{"formula": "a-GaZnO (Ga:Zn = 1:2)", "case": "O atom (bonded to 1 Ga and 2 Zn; 3.70 Å from the defect) at an O vacancy (charge +2; the missing O was bonded to 1 Ga and 3 Zn; nearest metals Ga at 2.1 Å, Zn at 2.4 Å, Zn at 2.4 Å, Zn at 2.6 Å and Zn at 3.3 Å)", "xc": "DFT-r2SCAN", "remark": "such values missed their lab check; a learned potential made the glass; includes a lasting rearrangement of the glass", "quadrupole coupling C_Q of ¹⁷O [MHz]": 4.95, "field-gradient asymmetry η": 0.35}
{"formula": "amorphous-phase Ga2O3", "case": "O atom (bonded to 3 Ga; 2.79 Å from the defect) at an O vacancy holding one H (charge -1; as H on metal; the missing O was bonded to 3 Ga; nearest metals Ga at 1.4 Å, Ga at 1.7 Å, Ga at 2.1 Å, Ga at 3.1 Å and Ga at 3.5 Å)", "xc": "LAK on r2SCAN geometries", "remark": "such values missed their lab check; a learned potential made the glass; metals trap two of the electrons", "quadrupole coupling C_Q of ¹⁷O [MHz]": 5.80}